DFT results

| formula | space group | system | functional | remark | ionization energy [eV] |
|---|---|---|---|---|---|
| beta-zinc pyrovanadate | - | (110) surface plane | r2SCAN+rVV10 | - | 7.7 |
| TlSbP₂S₆ | P2₁ | (101̄) surface plane | r2SCAN+rVV10 | - | 6.2 |
| MgAl2S4 | Pnma | (100) surface | r2SCAN+rVV10 | - | 6.7 |
| Ag₂GeS₃ | Cmc2₁ | (100) surface plane | r²SCAN | - | 5.9 |
| AlSmGe₂O₇ | P2₁/c | (101) surface plane | r²SCAN | 4f levels left out | 6.6 |
| L-Ta₃LiO₈ | - | (001) surface plane | r²SCAN | - | 8.9 |
| BiMgBaF | P4/nmm | (102) surface plane | r2SCAN+rVV10 | - | 3.5 |
| LaSb₃Se₆ | P2₁/m | (101) surface plane | r²SCAN | - | 5.5 |
| CuPt-ordered Ga₀.₅Al₀.₅As | - | (112̄0) surface plane | r²SCAN | - | 5.4 |
| ordered In₀.₅Al₀.₅N | Pmc2₁ | (010) surface plane | r²SCAN | - | 5.2 |
| ZrMgN₂ | I4₁/amd | (001) surface plane | r²SCAN | - | 4.1 |
| SrCsP | P4/nmm | (001) surface plane | r²SCAN | - | 1.9 |
| PdMgF₆ | R3̄ | (011̄2) surface plane | r2SCAN+rVV10 | - | 9.4 |
| CuLiCl₄ | P2₁/c | (001) surface plane | r2SCAN+rVV10 | - | 7.9 |
| orthorhombic yttrium indium oxide | - | (121) surface plane | r2SCAN+rVV10 | - | 6.3 |
| MgInAlTe4 | I-4 | (100) surface | r²SCAN | - | 5.6 |
| Mg5VO6 | C2/m | (131) surface | r2SCAN+U | - | 2.4 |
| ordered GeSe₀.₈₇₅S₀.₁₂₅ | P1̄ | (001) surface plane | r2SCAN+rVV10 | - | 5.0 |
| ordered K₀.₅Na₁.₅Al₂Se₃ | C2/m | (131) surface plane | r2SCAN+rVV10 | - | 4.5 |
| HoSbO₄ | P1̄ | (001) surface plane | r²SCAN | 4f levels left out | 5.8 |
| rubidium iron molybdate (RbFeMo₂O₈) | P3̄ | (0001) surface plane | r2SCAN+U+rVV10 | - | 6.4 |
| lithium zinc germanate (Li₂ZnGeO₄) | Pc | (010) surface plane | r²SCAN | - | 6.5 |
| CdCN2 | R-3m | (01-12) surface | r²SCAN | - | 5.0 |
| SnZrO₃ | R3̄ | (0001) surface plane | r2SCAN+rVV10 | - | 5.3 |
| Pt₂TlS₃ | P3̄m1 | (0001) surface plane | r2SCAN+rVV10 | - | 5.2 |
| K3Bi2I6Br3 | P21/c | (001) surface | r2SCAN+rVV10 | - | 6.3 |
| tetravanadium heptoxide (V₄O₇) | P1̄ | (120) surface plane | r2SCAN+U+rVV10 | - | 5.1 |
| Nb₂Y₅O₁₂ | C2/m | (112̄) surface plane | r²SCAN | - | 3.5 |
| CrVO4-type indium phosphate | Cmcm | (112) surface plane | r²SCAN | - | 8.2 |
| Sr₃Ge₂O₇ | P1̄ | (011) surface plane | r2SCAN+rVV10 | - | 5.7 |
| ScVMoO7 | P-1 | (010) surface | r2SCAN+U | - | 7.5 |
| copper(II) gallate (CuGa₂O₄) | I4₁/amd | (110) surface plane | r2SCAN+rVV10 | - | 5.9 |